Relaxed structures from a DFT study of these cases:
- bulk tetragonal (P42/nmc) Hf0.5Zr0.5O2; ordered alloy, clamped to the polar phase's lattice in its (100) plane, pseudocubic indices, fourfold axis in the plane along the polar phase's long axis
- bulk rock-salt TaN; stress-free
- a shorted capacitor of tetragonal (P42/nmc) Hf0.5Zr0.5O2 (100) between Ta-ended TaN(111) electrodes; 8 cation planes thick, ordered alloy, clamped to the polar phase's lattice, pseudocubic indices, fourfold axis in the plane along the polar phase's long axis, rock-salt TaN strained to fit the film, abrupt single-domain model

They can include metastable forms, forms that only their symmetry keeps from distorting, and reference structures, such as a clean host or a free molecule. Many lattices were held, and may come from another functional. Learned potentials proposed many of the starting structures, and made any amorphous part.

A periodic stack of film and electrode (24 Hf, 30 N, 96 O, 40 Ta and 24 Zr atoms), relaxed in r2SCAN+rVV10 with its third lattice vector free:
214
Lattice="5.2453 0 0 0.0046 15.1053 0 0.7743 -7.217 31.0459" pbc="T T T"
Hf 0.145 5.203 0.125
Hf 0.022 15.021 0.097
Zr 2.818 2.511 0.163
O 4.39 3.569 1.042
O 1.724 3.96 1.039
O 1.489 13.885 1.044
O 1.215 1.387 1.057
O 3.844 6.104 1.091
O 3.971 11.155 1.116
O 3.854 1.059 1.227
O 1.457 8.828 1.224
O 1.293 11.279 1.154
O 4.079 8.647 1.287
O 4.151 13.699 1.312
O 1.222 6.346 1.432
Zr 2.703 10.01 2.375
Hf 0.124 12.42 2.369
Zr 2.654 -0.159 2.479
Hf 0.087 2.445 2.521
Zr 2.692 5.102 2.524
Hf 5.309 7.594 2.523
O 1.65 1.242 3.624
O 3.726 3.647 3.568
O 1.101 3.786 3.64
O 1.033 13.799 3.632
O 4.308 1.201 3.747
O 4.296 6.232 3.677
O 1.629 11.257 3.72
O 4.278 11.346 3.724
O 1.124 8.756 3.8
O 3.756 8.833 3.788
O 1.685 6.229 3.9
O 3.633 13.886 3.884
Zr 2.719 2.459 4.945
Hf 5.28 -0.111 5.01
Hf 0.131 5.043 5.012
Hf 5.297 10.053 5.007
Zr 2.666 12.48 5.02
Zr 2.713 7.579 5.067
O 4.313 3.667 6.117
O 1.618 -1.315 6.243
O 1.103 1.201 6.207
O 3.725 1.171 6.237
O 1.667 3.746 6.172
O 3.765 6.211 6.201
O 4.284 -1.339 6.32
O 1.106 6.239 6.346
O 1.644 8.761 6.34
O 4.31 8.752 6.262
O 3.737 11.246 6.26
O 1.103 11.278 6.3
Zr 2.717 -0.104 7.507
Hf 5.286 2.448 7.45
Zr 2.692 5.004 7.49
Hf 5.3 7.522 7.587
Zr 2.724 10 7.598
Hf 5.296 12.498 7.583
O 3.711 3.597 8.621
O 4.326 1.123 8.736
O 1.093 3.677 8.722
O 4.307 6.113 8.708
O 3.658 8.576 8.694
O 3.718 -1.409 8.78
O 1.664 1.128 8.807
O 1.674 6.2 8.822
O 4.357 11.127 8.766
O 1.095 -1.375 8.858
O 1.059 8.734 8.894
O 1.704 11.237 8.913
Zr 2.701 2.462 9.97
Hf 5.382 4.999 10
Hf 5.375 -0.029 10.067
Zr 2.635 7.523 10.13
Hf 5.439 10.08 10.201
Zr 2.679 12.574 10.157
O 1.623 3.708 11.233
O 4.27 3.702 11.182
O 4.294 8.745 11.238
O 4.271 -1.272 11.294
O 3.811 1.221 11.254
O 3.747 6.21 11.288
O 1.087 6.264 11.271
O 3.862 11.309 11.29
O 1.219 1.16 11.386
O 1.638 8.782 11.426
O 1.6 -1.327 11.461
O 1.244 11.293 11.498
Hf 5.247 2.415 12.452
Zr 2.75 4.897 12.505
Hf 5.244 -2.532 12.635
Zr 2.84 -0.056 12.597
Hf 5.236 7.468 12.605
Zr 2.849 10.054 12.63
O 3.493 -1.726 13.645
O 3.564 8.438 13.616
O 4.646 10.886 13.637
O 4.577 0.857 13.659
O 3.786 3.476 13.694
O 1.608 6.054 13.724
O 1.174 3.453 13.786
O 4.228 6.05 13.814
O 0.943 8.531 14.044
O 0.861 -1.634 14.238
O 1.933 0.832 14.2
O 2.018 10.98 14.246
Hf 5.4 4.824 14.916
Zr 2.574 7.404 15.045
Zr 2.687 2.493 15.23
Hf 5.584 10.096 15.242
Zr 2.564 -2.407 15.334
Hf 5.478 0.077 15.366
O 1.086 6.189 16.109
O 4.087 3.954 16.236
O 4.032 -3.704 16.266
O 4.032 1.37 16.287
O 1.484 3.752 16.292
O 4.295 8.881 16.322
O 4.066 -1.187 16.369
O 3.695 6.483 16.511
O 1.641 8.658 16.509
O 1.303 1.333 16.646
O 1.361 -3.828 16.697
O 1.429 -1.238 16.721
Hf 5.297 7.334 17.406
Zr 2.972 9.997 17.498
Zr 2.691 4.997 17.607
Hf 5.154 -2.549 17.658
Zr 2.789 0.208 17.662
Hf 5.299 2.929 17.654
O 1.634 6.719 18.797
O 4.295 1.575 18.919
O 4.183 8.251 18.94
O 4.244 -1.134 19.025
N 4.162 -4.009 19.06
O 1.403 -2.54 19.119
O 1.594 9.581 19.072
Ta 0.616 4.971 19.915
Ta 3.246 3.35 19.986
Ta 3.293 6.545 20.163
Ta 0.727 8.037 20.298
Ta 0.715 -4.091 20.442
Ta 3.251 -2.548 20.442
Ta 0.682 -1.052 20.444
Ta 3.315 0.378 20.365
Ta 0.653 1.835 20.355
Ta 3.329 9.534 20.435
N 4.157 4.909 21.24
N 4.115 2.028 21.456
N 1.526 3.484 21.484
N 1.471 6.38 21.492
N 4.272 7.946 21.548
N 1.574 -2.529 21.748
N 4.154 -1.039 21.746
N 1.606 9.426 21.679
N 1.578 0.436 21.783
Ta 4.972 -2.712 22.826
Ta 4.931 3.509 22.817
Ta 4.909 6.301 22.84
Ta 5.03 9.592 22.843
Ta 2.611 -4.105 22.887
Ta 2.556 4.931 22.867
Ta 2.539 7.755 22.897
Ta 4.937 0.61 23.004
Ta 2.606 2.063 22.968
Ta 2.476 -1.053 23.181
N 0.691 7.896 23.964
N 0.807 -4.079 24.104
N 5.811 -1.049 24.075
N 0.78 4.922 24.085
N 0.741 2.036 24.176
N 3.262 9.378 24.16
N 3.356 -2.629 24.337
N 3.199 0.517 24.416
N 3.299 3.472 24.447
N 3.319 6.416 24.402
Ta 1.432 -5.681 25.446
Ta 4.302 -4.225 25.431
Ta 1.485 -2.495 25.465
Ta 1.445 6.485 25.485
Ta 4.33 8.016 25.494
Ta 4.241 -1.035 25.589
Ta 1.386 0.418 25.639
Ta 1.431 3.469 25.596
Ta 4.358 4.959 25.564
Ta 4.279 1.876 25.66
N 2.414 -4.15 26.858
N 5.056 -2.625 26.94
N 2.467 5.012 26.937
N 2.448 7.985 26.903
N 5.039 -5.659 26.986
N 2.409 -1.086 27.014
N 5.055 6.544 26.992
N 2.36 1.889 27.064
N 5.015 3.402 27.064
N 4.967 0.419 27.197
Ta 4.171 -4.154 28.228
Ta 1.542 -5.631 28.257
Ta 1.549 -2.659 28.257
Ta 4.227 5.013 28.324
Ta 1.576 6.454 28.334
Ta 4.129 7.983 28.322
Ta 4.153 -1.148 28.416
Ta 1.573 3.51 28.359
Ta 4.113 2.001 28.546
Ta 1.501 0.384 28.568
O 2.438 -4.174 29.531
O 5.03 -2.784 29.572
O 2.322 8.035 29.647
O 5.013 -5.65 29.686
O 2.437 -1.333 29.746
O 5.014 6.613 29.703
Zr 3.525 0.389 30.971
Hf 0.821 2.608 30.989
Zr 3.461 5.151 30.985
